Computed values

Compound; Space group; Case; Theory; Result
ordered ZnIn₀.₅Al₀.₅GaO₄; Cm, monoclinic; -; PBE; "mean bond length at the Al site for 5-fold coordination 1.875 Å; mean bond length at the Ga site for 5-fold coordination 2.013 Å"
ordered In₀.₅Ga₀.₅Se; P3̄m1, trigonal; 2D sheet, 2 layers; r2SCAN+rVV10; electron affinity χ 4.21 eV
ordered PbS₀.₇₅Se₀.₂₅(112̄0) surface; R3̄m, rhombohedral; 8.4 Å film; PBEsol; γ_surf 0.36 J/m2
ordered Na₀.₅Li₀.₅H₂N; Fdd2, orthorhombic; -; r2SCAN; ΔHf -0.47 eV/atom